Calculated properties

1. GaN(0001) with 75% of the surface Ga atoms terminated by OH and 25% by H₂O, etch step *Ga + *OH + HCl(g) → *Ga-Cl + H2O(g) (HCl turning OH into H2O), A = 1.05 nm² per surface cell: r2SCAN+rVV10 (remark: other bonds change too; the polar slab has an unscreened field; the surface is metastable, as it has a lower form) Ga-Cl distance in the product between the atoms that were meant to bond 3.83 Å